Calculated properties

carbon on the oxygen site with added hydrogen near the interface of a-Al₂O₃ on a-InGa₃Zn₂O₈, 5.9 Å from interface 1 on the amorphous InGa₃Zn₂O₈ side | hybrid DFT (HSE06) (remark: one site in one model; a metastable level; the passivant doesn't stay bonded at the defect; includes a wider rearrangement of the stack; this method missed its lab check) | ε(+4/+3) − E_VBM, a-InGa₃Zn₂O₈ 1.14 eV